* Mo(acac)2* → Mo(acac)* + acac* on Mo(110), acac: acetylacetonate: optB88-vdW//rev-vdW-DF2 (remark: the same calculation in rev-vdW-DF2 missed its lab check; only an estimate, as no saddle converged) activation barrier from the adsorbed reactant 1.72 eV
* reaction Ru(EtCp)(dmpd)* → Ru(CH3C(CH)CHC(CH2)CH3)(EtCp)* + H* on Ru(0001) precovered with 0.6 (EtCp) per nm², 1.59 nm² cell, dmpd: 2,4-dimethylpentadienyl: r2SCAN+rVV10//rev-vdW-DF2 (remark: the same calculation in rev-vdW-DF2 missed its lab check on clean surfaces' barriers) activation barrier from the adsorbed reactant 0.29 eV, energy of the transition state less that on the clean surface, both relative to the gas 0.30 eV